r²SCAN run on Sr2HgP2 (space group #36), neutral missing Sr atom (5-fold site), 30-atom simulation cell, with respect to the elemental phases (remark: doubtful) finished: defect formation energy = 4.8 eV
PBEsol+D3(BJ) run on Rb5AgSb2 (space group R-3m), neutral Rb vacancy (next to 8 Rb and 6 Sb), 32-atom cell, from the pure elements (remark: doubtful: it includes the strain energy of another functional's geometry) finished: defect formation energy = 1.4 eV
r²SCAN run on RuIn2 (space group #123), neutral Ru on the In site, supercell of 24 atoms, under indium-rich conditions finished: defect formation energy = 2.7 eV
r2SCAN+D3(BJ) run on P2S7 (space group #2), neutral missing P atom (site 1 of 2), supercell of 36 atoms, under phosphorus-rich conditions finished: defect formation energy = 2.1 eV